When FePt (iron platinum) (space group No. 70) is calculated with HSE, the density of electronic states g(E) within roughly 0.4 eV on either side of the Fermi level is 0.430 states/eV per atom, the spin polarization near the Fermi level is -46.32 % and the max. atomic spin moment ms is 3.572 Bohr magnetons. As measured, FePt (CuAuI type, P4/mmm) has an ordered moment of 2.8 μB (for Fe, 300 K, atomically ordered).

When Pd4GeSi (space group P4/mmm) is calculated with HSE, the calculated VBM–CBM gap is 0.00 eV.

We ran GGA-PBEsol on Ni3Ba2 (space group No. 164) (remark: without LO-TO splitting) and found that its highest-frequency Γ mode without LO–TO splitting is 248 cm^-1.

We ran r²SCAN on CuLiNaPS4 (space group No. 82) (remark: without LO-TO splitting) and found that its highest-frequency Γ mode without LO–TO splitting is 523 cm^-1.

When Al2GaMn (space group No. 139) is calculated with r²SCAN, the density of electronic states g(E) within roughly 0.2 eV on either side of the Fermi level is 0.388 states/eV per atom, the ⟨vF⟩ is 4.797 10⁵ m/s, the spin polarization near the Fermi level is 1.57 % and the max. atomic spin moment ms is 2.878 Bohr magnetons.

We ran r²SCAN on ordered GaP0.125As0.875 (space group No. 160) (in the In8PAs7 lattice) and found that its calculated VBM–CBM gap is 0.00 eV.

We ran MACE-MPA-0 (machine-learned potential) on CuHf (space group No. 129) and found that its bulk modulus K is 132 GPa.

When Ga3Cu2La (space group No. 191) is calculated with HISS, the density of electronic states g(E) within roughly 0.2 eV on either side of the Fermi level is 0.228 states/eV per atom.

When IrCdRbBr4Cl2 (space group No. 5) ((100)-plane biaxial strain: +2.4%) is calculated with optB88-vdW, the calculated VBM–CBM gap is 1.67 eV.

We ran HSE on TiHf2N2 (space group No. 166) (strained +1.12% in shear between [0001] and [1-100]) (remark: doubtful: the average over energy may be far from the value at the Fermi level itself, and can even change the other way) and found that its density of electronic states g(E) within roughly 0.2 eV on either side of the Fermi level is 0.270 states/eV per atom.

When Ca2NI (space group P63/mmc) (+3% biaxial strain in the (10-10) plane, other dimensions held) is calculated with DFT-LDA, the E_strained − E_unstrained is 16.03 meV/atom and the average in-plane stress (tensile positive) is 3.701 GPa.

We ran SG4 on In3Zr (space group No. 69) and found that its density of electronic states g(E) within roughly 0.4 eV on either side of the Fermi level is 0.387 states/eV per atom.